Compound & Space group & Case & Method & Result \\
\hline
Sr3ZrSn2O9 & Cmmm & -1% biaxial strain in the (010) plane & DFT (PBEsol) & maximum first-shell bond length around strontium 2.958 Å; strain perpendicular to the (010) plane 0.724 % \\
EuSr & Cmmm & - & DFT (PBEsol) & maximum first-shell bond length around strontium 3.883 Å \\
Sr2Bi2O4BrCl & Amm2 & -2.25% biaxial strain in the (001) plane & DFT (PBE) & maximum first-shell bond length around strontium 2.484 Å; strain perpendicular to the (001) plane 1.808 % \\
BaHfO₆SrZr & Pmmm & at 5 GPa & DFT (PBEsol) & maximum first-shell bond length around strontium 2.905 Å; volumetric change -2.740 % \\
Sr2Sn2As3Cl3 & Cm & -0.75% biaxial strain in the (100) plane & rev-vdW-DF2 & maximum first-shell bond length around strontium 3.294 Å; strain perpendicular to the (100) plane 0.679 % \\
CaSiSr & Pnma & - & r2SCAN meta-GGA & maximum first-shell bond length around strontium 3.810 Å \\
K₂S₅Si₃Sr₈ & Fmm2 & - & r2SCAN meta-GGA & maximum first-shell bond length around strontium 3.204 Å \\
Al₈BaSr & Cmmm & +0.8% uniaxial strain along [100] & DFT (PBE) & maximum first-shell bond length around strontium 3.614 Å; average Poisson strain -0.153 % \\